* amorphous InGaZnO4 of low density (5.24 g/cm³), O atom (bonded to 1 In and 2 Ga; 3.04 Å from the defect) at interstitial H (charge -1; as a hydroxyl; nearest metals Ga at 2.5 Å, Zn at 2.5 Å, In at 2.7 Å, Zn at 3.0 Å and In at 3.1 Å): r2SCAN (remark: such values missed their lab check; a learned potential made the glass; it may ionize in a larger cell; metals trap two of the electrons, and in HSE06 such forms are almost never as stable as charge +1; includes a lasting rearrangement of the glass) ¹⁷O quadrupole coupling C_Q (eQV_zz/h) 5.46 MHz, EFG asymmetry parameter η 0.42